Computed values

Q: What does DFT (r2SCAN) give for a-NbTaO₅ on a GaN substrate (remark: a learned potential made the glass)?
A: The insulator density is 5.191 g/cm³ and the insulator's optical permittivity is 3.956.